Simulation summary

According to mBJ, RbCd2AsSe in I-4m2 has a calculated energy gap of 0.50 eV.

According to WC, LiAgMn2O4 in P2/m (spins ferromagnetic) has a net magnetic moment μ of 0.99 μB per atom.

According to rev-vdW-DF2, rhombohedral BiGaZn$_{6}$ in R$\bar{3}$m, no. 166 (on the lattice of Cd6GaBi) has a density of states within about 0.2 eV of the Fermi energy of 0.456 states/eV per atom.

At the TASK level, tetragonal ordered BeTe$_{0.5}$S$_{0.5}$ in P$\bar{4}$m2, no. 115 shows a directional harmonic mean hole mass ⟨1/m$_{h}$*⟩⁻¹ of 0.341 m₀.

According to PBEsol, orthorhombic ordered Cd$_{0.25}$Hg$_{0.5}$Zn$_{0.25}$S in Amm2, no. 38 has a d$_{max}$ from S to its first coordination shell of 2.555 Å.

According to revPBE, BiAlPAs in Pmm2 (remark: doubtful) has a density of states within about 0.2 eV of the Fermi energy of 0.160 states/eV per atom.

According to PBE0@PBE, an atomically thin sheet of BiSb$_{5}$Sn$_{3}$Te$_{12}$ has an EA of 3.90 eV.

According to MACE-MPA-0 (machine-learned potential), tetragonal Cd$_{2}$InO$_{2}$Sb in I4/mmm, no. 139 has a mean atomic volume of 18.8 Å^3/atom.